Simulation summary

According to optB88-vdW//rev-vdW-DF2, SiH<sub>2</sub>Cl<sub>2</sub>* → SiHCl<sub>2</sub>* + H* on Co/Si-terminated CoSi(100) with 4.3 preadsorbed PF<sub>3</sub> per nm² (supercell area of 1.17 nm²) (remark: not checked against measurements) has a reaction energy for separately adsorbed reactants and products of -0.15 eV.